DFT results

1. Nb₅CuSn₃ (P6₃/mcm): r2SCAN ρ 8.90 g/cm^3, signed distance to the hull of all other phases (positive above) 3 meV atom⁻¹, cohesion energy 5.27 eV atom⁻¹, DOS at the Fermi level 0.50 per eV per atom
2. AgAuTe2 (P4/mmm): r2SCAN+rVV10 net spin moment 0.00 Bohr magnetons per atom